DFT results

According to HSE06 hybrid DFT, orthorhombic Ca3 O4 Zn1 [Amm2] has a crystallographic density Dx of 3.087 g/cm3, a mean nearest-neighbour distance of 2.123 Å, a unit cell dimension a of 3.644 Å, a lattice constant b of 8.841 Å, a c of 8.335 Å and an average nearest-neighbor distance at the 4-coordinate Ca site of 2.238 Å.
According to BLYP, AgBC4N4 [P-43m] has a calculated VBM–CBM gap of 4.2 eV.
According to v2-sregTM, Ba2PbZr2O7 [I4/mmm] (at 10 GPa) has a calculated VBM–CBM gap of 3.6 eV.
According to mBEEF, orthorhombic Pd1 Sn3 [Cmce] (ε_biax = +3% in the (100) plane) has a calculated VBM–CBM gap of 0.0 eV.